Within r²SCAN, an O atom (bonded to 2 In, 1 Ga and 1 Zn; 3.60 Å from the defect) at interstitial H (charge -1; as a hydroxyl; nearest metals Zn at 2.2 Å, Ga at 2.2 Å, Ga at 2.6 Å, Zn at 2.8 Å and In at 3.1 Å) in amorphous InGaZnO4 (remark: such values missed their lab check; a learned potential made the glass; metals trap two of the electrons, and in HSE06 such forms are almost never as stable as charge +1; includes a lasting rearrangement of the glass) is found to have a ¹⁷O quadrupole coupling constant (C_Q) of 3.19 MHz and an asymmetry parameter of the nuclear quadrupole interaction of 0.31.